Calculated properties

crystal	space group	system	method	electron work function [eV]
hexagonal silver telluride Ag3Te (0001) surface	P63/mmc	film thickness 4.7 Å	GGA-PBEsol	4.40
tungsten titanium oxide WTiO4	-	(110)-cut slab, film thickness ca. 7 Å, Miller indices {100} in the underlying tetragonal lattice, Te substitution at the outermost O positions	r²SCAN	4.65
VSiO3	-	(001)-cut slab, thickness ≈ 10 Å, indices referred to the ordered cell, S substituted for the outermost O	GGA-PBEsol	3.81
orthorhombic Ca-Ag-Zn compound Ca3Ag2Zn (100) surface	Cmmm	film thickness 5.1 Å	r²SCAN	2.69